First-principles data

GaN, Ni substitutional on Ga, charge -1, spin 1, about C1 symmetry, nucleus: Ga with 4 N at 1.91 to 1.96 Å, 3.13 Å from the atom with the most spin | PBEsol on HSE06 geometries (remark: the isotropic part lacks core polarization) | ⁶⁹Ga isotropic hyperfine coupling: 11.9 MHz | ⁶⁹Ga anisotropic hyperfine parameter b (A∥ = a + 2b): 1.26 MHz